Calculated properties

MnFe3Pd (space group I4mm, no. 107); PBEsol; formation energy: 0.08 eV/atom